Computed values

formula	case	theory	remark	relative electronic energy of the singlet (triplet = 0) [eV]
gaseous WF4(NH2)⁻	triplet, anion of: amidotetrafluorotungsten	r2SCAN-D4//ωB97X-D3(BJ)	the singlet is spin-contaminated, so the true gap is probably about twice this	0.28